First-principles data

HSE06 hybrid DFT run on Al2Ge2Yb in P-3m1, point defect Al_{i}⁰, 30-atom cell, from the pure elements (remark: doubtful: it includes the strain energy of another functional's geometry) finished: formation energy = 1.9 eV
AM05 run on Pt2Ni6Ge3Si5 in Pm, neutral Ni vacancy (site 5 of 6), 32-atom cell, from the pure elements (remark: doubtful: it includes the strain energy of another functional's geometry) finished: formation energy = 1.8 eV
TM run on Ga7P2Sb5 in Cm, neutral Sb-on-P antisite (site 1 of 2), 42-atom cell, from the pure elements (remark: doubtful: it includes the strain energy of another functional's geometry) finished: formation energy = 0.0 eV
DFT (PBEsol) run on Fr2NbRbTe4 in I-42m, point defect Rb_{Fr}⁰, 32-atom cell, from the pure elements finished: formation energy = 0.0 eV